Simulation summary

crystal & symmetry & method & formation energy [eV/atom] \\
\hline
Ga2AlSb3 & Cm & PET-OMat-S (machine-learned potential) & -0.14 \\